Calculated properties

X2-scandium oxyorthosilicate, holes by HSE06 + spin-orbit coupling -> max. power factor/τ (T = 300 K) 13 ×10¹⁰ W/(m K² s), max. power factor/τ (T = 600 K) 14 ×10¹⁰ W/(m K² s), max. power factor/τ (T = 900 K) 15 ×10¹⁰ W/(m K² s)
MgAgZn4 (space group F-43m) by r2SCAN meta-GGA -> superconducting energy gap 0.018 meV, λL 37 nm, superconducting coherence length 8300 nm, electronic specific heat coefficient γ including electron-phonon enhancement 4.8 mJ/(K² mol of formula units), spin-summed Fermi-level DOS 0.25 per eV per atom, ħω_p 6.3 eV
RbVOF3 (space group Pbam) by r2SCAN+U and HSE06 -> wavenumber ν̃ of the most intense IR line 1014 1/cm, intensity of the strongest IR band 455 km/mol, infrared intensity sum 1914 km/mol, highest longitudinal-optic (LO) polar mode frequency 1063 1/cm
TiCl3 (titanium trichloride) (space group C2/c), evaluated at temperature T = 600 K by r2SCAN+U+rVV10 -> median mean free path of heat-carrying phonons 6.6 nm, median phonon group velocity (heat-carrying modes) 2.1 km/s, median heat-carrier lifetime 2.7 ps